Computed values

Task: estimate the PET-OMat-S (machine-learned potential) result for orthorhombic WCrB (space group Immm).
Answer: formation energy from the elements -0.31 eV/atom

Task: estimate the r2SCAN result for orthorhombic Zr2Pt3Si4 (space group Cmce).
Answer: formation energy from the elements -0.90 eV/atom

Q: What does PBEsol give for orthorhombic TiTaVNbO8 (space group Pmm2)?
A: The formation energy from the elements is -2.66 eV/atom.

Task: estimate the HSE06+D3(BJ) result for monoclinic HfSeTe (space group Pm) (remark: doubtful: it includes the strain energy of another functional's geometry).
Answer: formation energy from the elements -1.23 eV/atom

Task: estimate the MACE-MPA-0 (machine-learned potential) result for MgCd3Zn2Te2Se4 (space group Cm).
Answer: formation energy from the elements -0.67 eV/atom

Task: estimate the MACE-MPA-0 (machine-learned potential) result for tetragonal PuOs2Si2 (space group I4/mmm).
Answer: formation energy from the elements -0.61 eV/atom

Q: What does RPA@r²SCAN give for tetragonal Nb2CoIr5 (space group I4/mmm)?
A: The formation energy from the elements is -0.58 eV/atom.

Q: What does PET-OMAD-S (machine-learned potential) give for tetragonal MgY8S4 (space group I4/m)?
A: The formation energy from the elements is -1.28 eV/atom.

Q: What does rev-vdW-DF2 give for monoclinic Sr2Pt2Al3 (space group C2/m) (remark: doubtful: it includes the strain energy of another functional's geometry)?
A: The formation energy from the elements is -0.83 eV/atom.

Task: estimate the LDA result for monoclinic HfZrTaSe6 (space group Cm) (remark: doubtful: it includes the strain energy of another functional's geometry).
Answer: formation energy from the elements -1.13 eV/atom

Q: What does MACE-MPA-0 (machine-learned potential) give for monoclinic FeAuSb4 (space group P2_1/c)?
A: The formation energy from the elements is -0.03 eV/atom.

Q: What does PBEsol give for monoclinic ordered ZnSiP0.5SbAs0.5 (space group C2)?
A: The formation energy from the elements is -0.04 eV/atom.

Task: estimate the HSE06 result for orthorhombic CoRuPt2Ni6Al6 (space group Imm2).
Answer: formation energy from the elements -0.55 eV/atom

Task: estimate the LDA result for rhombohedral In2Ga2Al3N7 (space group R3m) (remark: doubtful: it includes the strain energy of another functional's geometry).
Answer: formation energy from the elements -0.95 eV/atom

Q: What does r2SCAN give for Ti4NbCo5 (space group P4/mmm) (remark: doubtful)?
A: The formation energy from the elements is -0.37 eV/atom.

Task: estimate the PET-OMAD-S (machine-learned potential) result for tetragonal Y3Zn2Ga (space group P4/mmm).
Answer: formation energy from the elements -0.47 eV/atom

Task: estimate the PBEsol result for tetragonal Ba4Au2O (space group I4/mmm).
Answer: formation energy from the elements -1.11 eV/atom

Q: What does BEEF-vdW give for HfNbPd (space group P4/nmm) (remark: doubtful: it includes the strain energy of another functional's geometry)?
A: The formation energy from the elements is -0.42 eV/atom.

Q: What does r2SCAN give for orthorhombic ordered InP0.625As0.25Sb0.125 (space group Amm2)?
A: The formation energy from the elements is -0.34 eV/atom.

Task: estimate the r2SCAN result for cubic MgRhCuSn (space group F-43m).
Answer: formation energy from the elements -0.32 eV/atom

Q: What does SOGGA11 give for Al2SnI4Br2 (space group P1) (remark: doubtful: it includes the strain energy of another functional's geometry)?
A: The formation energy from the elements is -0.63 eV/atom.

Task: estimate the PBEsol result for SnGe3Se3Te (space group R3m).
Answer: formation energy from the elements -0.24 eV/atom

Q: What does r²SCAN+D3(BJ) give for InGa3S4 (space group Cm) (remark: doubtful: it includes the strain energy of another functional's geometry)?
A: The formation energy from the elements is -0.78 eV/atom.

Task: estimate the r²SCAN+D3(BJ) result for a two-dimensional crystal of monoclinic PtSnV2Se8 (space group C2/m) (1 layer) (remark: doubtful: it includes the strain energy of another functional's geometry).
Answer: formation energy from the elements -0.46 eV/atom